{"compound": "intermediate of the Si(OH)F2-OSiH3 + F⁻ reaction (Si–O cleavage, aqueous, SiO2 cluster model)", "system": "1 further explicit water, etchant at 1 mol/L, associative path; at this point: adduct", "method": "B3LYP-D4/C-PCM", "Si-O distance (bond to the leaving group) [Å]": 1.674}
{"compound": "low quartz (silicon(IV) oxide)", "system": "P_{Si}-P_{Si}, charge +1, spin 1/2, about C1 symmetry, nucleus: Si with 4 O at 1.60 to 1.64 Å, 3.01 Å from the atom with the most spin", "method": "HSE06", "remark": "this charge is never the stable one", "net spin on the atom (in its Voronoi cell) [electrons]": 0.003, "net d spin on the atom (in its PAW sphere) [electrons]": 0.002}
{"compound": "initially bare Si(100), with buckled dimers (p(2×2)), then modified (added HF: 6.8 per nm²)", "system": "recoil ejection of F from the surface, kick along the outward normal to the F atom, which has 1 F-Si bond to the surface and is outermost, 1.18 nm² cell at 0 K, one trajectory after a recoil of 8.629 eV", "method": "r2SCAN molecular dynamics", "gain in potential energy (at 75.25 fs) [eV]": 7.16}
{"compound": "the gas-phase dissociative ionization e⁻ + Me2O → OCH3 + CH3⁺ + 2 e⁻", "system": "parent molecule: dimethyl ether", "method": "r2SCAN-D4//ωB97X-D3(BJ)", "thermochemical threshold energy at 0 K [eV]": 13.29}
{"compound": "clean ruthenium (0001) surface", "system": "dicarbonyl(cyclopentadienyl)cobalt adsorbed on a full inhibitor layer of acetylacetone (enol) (bound by Hacac → C5H7O2* + ½ H2; 2.5 per nm²), lateral cell area 1.57 nm², under 10 Pa of gas", "method": "transition-state theory on optB88-vdW//r2SCAN+rVV10", "remark": "not checked against measurements; it binds more strongly between the inhibitors; rates may be too high at low temperature; with estimated vibrations", "log10 of the equilibrium fractional coverage by the intact molecule, ignoring reactions (250 °C)": -6.0}
{"compound": "interstitial H in amorphous In-Ga-Zn oxide (In:Ga:Zn = 1:1:4)", "system": "156-atom sample no. 1, Fermi level at the conduction band minimum, against ½H2", "method": "HSE06", "remark": "a learned potential made the glass; not checked against measurements", "formation energy at the most stable site (charge +1) [eV]": -0.91, "formation energy at the most stable site (charge -1, counting only the hydride at -1) [eV]": 0.86, "formation energy at the most stable site (charge -1, as a hydroxyl beside two trapped electrons) [eV]": 0.02}
{"compound": "In-Ga-Zn oxide (amorphous, 1:3:2 metal atomic ratio)", "system": "Zn atom (neighbours O at 1.94, 2.02, 2.05 and 2.13 Å; nearest metal Ga at 2.95 Å; 1.86 Å from the defect) at an O vacancy (charge +1; the missing O was bonded to 2 Ga and 1 Zn; nearest metals Ga at 1.6 Å, Zn at 1.9 Å, Ga at 2.5 Å, Ga at 3.0 Å and In at 3.5 Å)", "method": "LAK on r2SCAN geometries", "remark": "a learned potential made the glass; it may ionize in a larger cell; this form is never the stable one in HSE06", "net s spin on the atom (in its PAW sphere) [electrons]": 0.009, "net p spin on the atom (in its PAW sphere) [electrons]": 0.007, "net d spin on the atom (in its PAW sphere) [electrons]": 0.007}
{"compound": "amorphous In-Zn oxide (In:Zn = 1:2)", "system": "In atom (bonded to 5 O; to 6 O without the defect; 2.19 Å from the defect) at an O vacancy (charge 0; the missing O was bonded to 2 In and 3 Zn; nearest metals Zn at 2.0 Å, In at 2.0 Å, Zn at 2.1 Å, In at 2.2 Å and Zn at 2.5 Å)", "method": "HSE06 on r2SCAN geometries", "remark": "such values missed their lab check, which had only other elements; a learned potential made the glass; it may ionize in a larger cell; the sign means little, as η is near 1", "quadrupole coupling C_Q of ¹¹⁵In [MHz]": 234}
{"compound": "antiparallel bilayer HfSe2 with AbC AcB stacking", "system": "ε_biaxial = -2%, registry given bottom first, anions in caps", "method": "rev-vdW-DF2 with spin-orbit coupling", "remark": "not checked against measurements; rough, as the gap is nearly or fully closed", "mean electrostatic potential at the upper layer's atoms minus the lower's [mV]": 4.6}
{"compound": "gaseous AlCl(NHMe)⁺", "system": "singlet, cation of: chloro(methylamido)aluminium", "method": "ωB97X-D3(BJ)", "Hirshfeld charge on the Al atom [e]": 0.97, "Hirshfeld charge on the Cl atom [e]": -0.01, "Hirshfeld charge on the methylamido ligand [e]": 0.04}
{"compound": "a free-standing (001) film of 4 cation layers cut from polar orthorhombic (Pca21) HfO2", "system": "polar axis c, with 2 H2O taken up on each face per 26 Å² cell", "method": "r2SCAN+rVV10", "remark": "not checked against measurements; it may have no barrier to the lower form; only metastable", "spacing between cation layers 1 and 2 (counted from the polarization's positive face) [Å]": 2.575, "spacing between cation layers 2 and 3 (counted from the polarization's positive face) [Å]": 2.527, "spacing between cation layers 3 and 4 (counted from the polarization's positive face) [Å]": 2.702}
{"compound": "low-density a-InGaZnO4 model with ρ = 5.53 g·cm⁻³", "system": "O atom (bonded to 2 In, 1 Ga and 1 Zn; 3.04 Å from the defect) at interstitial H (charge -1; as H on metal; nearest metals In at 1.8 Å, In at 2.3 Å, Ga at 3.2 Å, Zn at 3.5 Å and Ga at 3.5 Å)", "method": "r²SCAN", "remark": "such values missed their lab check; a learned potential made the glass; usually not the lowest form at this charge; the sign means little, as η is near 1", "quadrupole coupling C_Q of ¹⁷O [MHz]": -2.38, "field-gradient asymmetry η": 0.92}
{"compound": "gaseous SiF3OCHO", "method": "ωB97X-D3(BJ)", "dipole moment [D]": 2.16}
{"compound": "gaseous AlHI2", "method": "ωB97X-D3(BJ)", "dipole moment [D]": 0.61}
{"compound": "free pair of neutral aluminum and lanthanum atoms", "system": "lowest-lying state found, unrestricted orbitals", "method": "scalar-relativistic Hartree-Fock", "remark": "unlike r2SCAN's", "net number of unpaired spins (0.25 Å apart)": 4, "net number of unpaired spins (0.6 Å apart)": 4, "net number of unpaired spins (2.2 Å apart)": 4}
{"compound": "Mo((CH3)3CN)2(N(CH3)2)2 adsorbed on Mo(110) precovered with 14.3 Zn per nm²", "system": "periodic surface cell of 1.75 square nanometres", "method": "RPBE//rev-vdW-DF2", "remark": "the same calculation in rev-vdW-DF2 missed its lab check on clean surfaces; it binds differently on the clean surface", "change in adsorption energy from the clean surface (positive if weaker) [eV]": 1.97}
{"compound": "Ir(211) with adsorbed Ir(CH2CHCH2)3", "method": "detailed balance with unit sticking on rev-vdW-DF2", "remark": "this method missed its lab check on binding energies", "log10 of the desorption rate constant in s⁻¹ (200 °C)": -39.9, "log10 of the desorption rate constant in s⁻¹ (300 °C)": -29.6, "log10 of the desorption rate constant in s⁻¹ (400 °C)": -22.4}
{"compound": "otherwise hydrogen-terminated Si(001) 2x1 surface", "system": "reaction SiH2Cl2(g) → SiH2Cl* + Cl* (dissociative adsorption; SiH2Cl goes to the Sn atom and Cl to the Si atom) at the two atoms of one dimer (bare Si and bare Sn), 2.36 nm² simulation cell", "method": "transition-state theory on rev-vdW-DF2//r2SCAN+rVV10", "remark": "r2SCAN+rVV10 missed its lab check on barriers; a barrierless path may exist", "log10 of the rate of crossing the barrier in s⁻¹ (from the gas at 1 Torr, per free site, 400 °C)": 0.5, "log10 of the rate of crossing the barrier in s⁻¹ (from the gas at 1 Torr, per free site, 600 °C)": 0.8, "log10 of the rate of crossing the barrier in s⁻¹ (from the gas at 1 Torr, per free site, 800 °C)": 1.0, "log10 of the rate of crossing the barrier in s⁻¹ (from the gas at 1 Torr, per free site, 1000 °C)": 1.2, "log10 of the rate constant of crossing the barrier in s⁻¹ (from the adsorbed state, 400 °C)": 8.7, "log10 of the rate constant of crossing the barrier in s⁻¹ (from the adsorbed state, 600 °C)": 9.4}
{"compound": "SrSnO3 crystallized in a perovskite lattice", "system": "(110) thin film at a biaxial misfit strain of 0%, Pnma symmetry, a ≤ b in pseudocubic notation, single-domain state at 0 K, mechanically clamped", "method": "r2SCAN+rVV10 with PBEsol's Born charges and ε∞", "remark": "not checked against measurements; functionals give different space groups", "mean static permittivity": 16.0, "static permittivity normal to the film": 16.1, "static permittivity along a": 16.3, "static permittivity along b": 15.9, "static permittivity along c": 15.8}
{"compound": "4H-SiC", "space_group": "P63mc", "system": "Ir on C's site, 4H polytype, quasi-cubic (k) C site, charge +1, no free-carrier scattering, 1e20 defects/cm³, averaged over directions", "method": "PBEsol (partly with r2SCAN force constants) + T-matrix and Boltzmann transport", "remark": "the same calculation in r2SCAN missed its lab check on dopants that give free carriers; the defect's scattering is probably a little low; from a small supercell, whose images affect the defect strongly", "lattice thermal conductivity at 200 K [W/(m K)]": 158, "lattice thermal conductivity at 400 K [W/(m K)]": 106, "lattice thermal conductivity at 600 K [W/(m K)]": 80.5}
{"compound": "H-terminated Si(001)-(2×1) stepped surface whose SB step edges are not rebonded", "system": "reaction H* + H* → H2(g) (recombinative desorption) at two neighbouring atoms of a step's edge (Ge-H and Ge-H), 4.73 nm² simulation cell", "method": "HSE06-D3(BJ)//r2SCAN+rVV10", "remark": "not checked against measurements; a state with two lone dangling bonds may have a lower, spin-polarized form; its electronic state is in doubt", "reaction energy (to the separated products) [eV]": 1.80}
{"compound": "β-Si3N4(0001) surface with 6.0 NH2/nm² and 6.0 NH/nm²", "system": "reaction N-H* + Hf(OMe)4 → N-Hf(OMe)3* + MeOH (first ligand exchange), 1.50 nm² simulation cell", "method": "transition-state theory on HSE06-D3(BJ)//r2SCAN+rVV10", "remark": "r2SCAN+rVV10 missed its lab check on barriers; the products lie above the transition state", "log10 of the rate constant of crossing the barrier in s⁻¹ (from the adsorbed state, 100 °C)": 3.4, "log10 of the rate constant of crossing the barrier in s⁻¹ (from the adsorbed state, 200 °C)": 5.4, "log10 of the rate constant of crossing the barrier in s⁻¹ (from the adsorbed state, 300 °C)": 6.7, "log10 of the rate constant of crossing the barrier in s⁻¹ (from the adsorbed state, 400 °C)": 7.6}
{"compound": "sapphire (aluminum(III) oxide)", "system": "O_{i} defect, charge -2, C2 symmetry, local vibrational mode: the highest of 2", "method": "r²SCAN", "remark": "its lab check passed, but had no case like this", "isotope shift of the harmonic wavenumber (¹⁸O in place of ¹⁶O at the defect's O) [cm-1]": -10.4}
{"compound": "gas-phase reaction Zr(tBu)(OMe)3 → Zr(OMe)3 + tBu", "method": "a collision-limit estimate on CCSD(T)//PBE0-D3(BJ)", "remark": "not checked against measurements", "log10 of an upper bound on the high-pressure rate constant in s⁻¹ (200 °C)": -7.8, "log10 of an upper bound on the high-pressure rate constant in s⁻¹ (300 °C)": -2.8, "log10 of an upper bound on the high-pressure rate constant in s⁻¹ (400 °C)": 0.7}
{"compound": "oxygen-deficient antipolar Pbca ZrO2 with cation fractions of 6.25% Al and 3.12% Ce compensated by vacancies at 1.56% of the oxygen positions", "system": "zero pressure, one Zr29Al2CeO63 SQS", "method": "LDA", "remark": "not checked against measurements", "theoretical band gap (counting any defect levels) [eV]": 2.0}
{"compound": "amorphous Ga-Zn oxide (Ga:Zn = 5:1)", "system": "O atom (bonded to 3 Ga at 1.86 to 1.94 Å), defect-free, quenched sample 2", "method": "HSE06 on r2SCAN geometries", "remark": "such values missed their lab check; a learned potential made the glass", "quadrupole coupling C_Q of ¹⁷O [MHz]": 6.47}
{"compound": "In-Ga-Zn oxide (amorphous, 3:2:1 metal atomic ratio)", "system": "O atom (bonded to 1 In, 1 Ga and 1 Zn; 2.91 Å from the defect) at an O vacancy (charge +2; the missing O was bonded to 2 In and 1 Zn; nearest metals In at 2.3 Å, In at 2.6 Å, Zn at 2.8 Å, Ga at 2.9 Å and Ga at 3.4 Å)", "method": "LAK on r2SCAN geometries", "remark": "such values missed their lab check; a learned potential made the glass", "quadrupole coupling C_Q of ¹⁷O [MHz]": 4.45}
{"compound": "gaseous C(OH)2", "system": "name: dihydroxocarbon", "method": "ωB97X-D3(BJ)", "Hirshfeld charge on the C atom [e]": -0.07, "Hirshfeld charge on each hydroxo ligand [e]": 0.03}
{"compound": "gaseous VO(OH)2", "system": "name: dihydroxooxovanadium", "method": "ωB97M-V without VV10//ωB97X-D3(BJ)", "dipole moment [D]": 0.27}
{"compound": "amorphous TiO2 with 4.1 OH/nm²", "system": "reaction O-H* + Ru(EtCp)2 → O-Ru(EtCp)* + EtCpH (Ru(EtCp)2 = bis(ethylcyclopentadienyl)ruthenium) at a full inhibitor layer of ethanol (bound by EtOH + OH* → C2H5O* + H2O; 4.1 per nm²), less one molecule per cell,, 1.46 nm² periodic slab model", "method": "rev-vdW-DF2//r2SCAN+rVV10", "remark": "not checked against measurements; an unconfirmed saddle; one patch of a glass that a learned potential made", "transition-state energy (relative to the separated reactants) [eV]": 1.52, "activation barrier (from the adsorbed state) [eV]": 2.20, "shift of the transition-state energy by the inhibitor (inhibited less uninhibited surface, each at its best site) [eV]": 1.07}
{"compound": "aqueous Ti–N bond cleavage by HF and H3O⁺ in the Ti(OH)3-NHTi(OH)3 cluster model of an oxidized titanium nitride surface", "system": "with 3 extra waters treated explicitly, 1 mol L⁻¹ preassembled etchant, metal first coordinates the incoming group", "method": "ωB97M-V/C-PCM//B3LYP-D4", "remark": "this method missed its lab check; the metal has fewer neighbors than in many solids, so may react far more easily than its film; the metal may hold too few waters; ωB97M-V's barriers on metals are below measured ones; forms with a further bridge, which can be much lower, were left out", "Gibbs energy barrier at 25 °C (largest rise from the reactants or any minimum reached first) [kJ/mol]": 17.5, "log10 of the Eyring rate per bond in s⁻¹ (25 °C, 1 mol/L of preassociated etchant)": 9.7}
{"compound": "gas-phase dissociative electron attachment e⁻ + iPrOH → iPr + OH⁻", "system": "parent molecule: isopropanol", "method": "B2GP-PLYP-D3(BJ)//ωB97X-D3(BJ)", "remark": "not checked against measurements", "thermochemical threshold energy at 0 K [eV]": 2.18}